Within transition-state theory on optB88-vdW//r²SCAN+rVV10, the reaction [C2H3O2]* + Mo(NtBu)2(NMe2)2 → NMe2* + [C2H3O2]Mo(NtBu)2(NMe2) (Mo(NtBu)2(NMe2)2 = bis(tert-butylimido)bis(dimethylamido)molybdenum) at a full inhibitor layer of acetic acid (bound by AcOH + NH2* → C2H3O2* + NH3; 4.3 per nm²) on amorphous Si3N4 with 4.3 NH2 and 4.3 NH per nm² (1.16 nm² cell, gas at 10 Pa) (remark: not checked against measurements; an unconfirmed saddle; crowded by its periodic images; its edge-sharing tetrahedra may be unusually reactive; one patch of a glass that a learned potential made; other bonds change too; the slab has a lower form; with estimated vibrations) is found to have a log10 of the rate constant of the reaction from the adsorbed state in s⁻¹ (250 °C) of -11.7.
The reaction [C2H3O2]* + HfCl4 → Cl* + [C2H3O2]HfCl3 at a full inhibitor layer of acetic acid (bound by AcOH + OH* → C2H3O2* + H2O; 0.7 per nm²) on amorphous SiO2 with a methylated surface, used as a model of SiOCH, having 2.8 Si-CH3 and 1.4 OH per square nanometer (1.45 nm² surface unit cell, gas-phase pressure of 10 Pa) was studied in transition-state theory on HSE06-D3(BJ)//r²SCAN+rVV10 (remark: not checked against measurements; one patch of a glass that a learned potential made; the slab may have a lower form; with estimated vibrations), where its log10 of the rate constant of the reaction from the adsorbed state in s⁻¹ (250 °C) equals -1.8.
Within transition-state theory on ωB97M-V//r²SCAN+rVV10, the reaction O-H* + Ru(chd)(CO)3 → O-Ru(CO)3(chd·H)* (Ru(chd)(CO)3 = tricarbonyl(1,3-cyclohexadiene)ruthenium) on amorphous HfO2 surface with an OH density of 6.7 nm⁻² (1.19 nm² surface unit cell, gas-phase pressure of 10 Pa) (remark: r2SCAN+rVV10 missed its lab check on sticking probabilities; a lower path may exist; one patch of a glass that a learned potential made; with estimated vibrations) is found to have a log10 of the rate constant of the reaction from the adsorbed state in s⁻¹ (250 °C) of -9.9.
Within transition-state theory on HSE06-D3(BJ)//r²SCAN+rVV10, the reaction InCp → In* + C5H5* (InCp = (cyclopentadienyl)indium) on amorphous Al2O3 surface with an OH density of 7.2 nm⁻² (1.11 nm² surface unit cell, gas-phase pressure of 10 Pa) (remark: r2SCAN+rVV10 missed its lab check on sticking probabilities; a higher saddle may lie on the way; one patch of a glass that a learned potential made; other bonds change too; the adsorbed molecule has a nearly broken bond; the slab has a lower form; with estimated vibrations) is found to have a log10 of the rate constant of the reaction from the adsorbed state in s⁻¹ (250 °C) of 6.1.